F4O5Pb3Ti2 (space group #139) (8 GPa) was studied in rSCAN, where its computed Eg (direct) equals 2.354 eV.

Within HISS, Cd3Zn2S2Te3 (space group Imm2) is found to have a computed Eg (direct) of 1.903 eV.

BrCdCl2Rb (space group #123) was studied in evGW@r²SCAN, where its computed Eg (direct) equals 5.089 eV.

Within HSEsol, SSe (space group #1) (6 GPa) is found to have a computed Eg (direct) of 1.893 eV.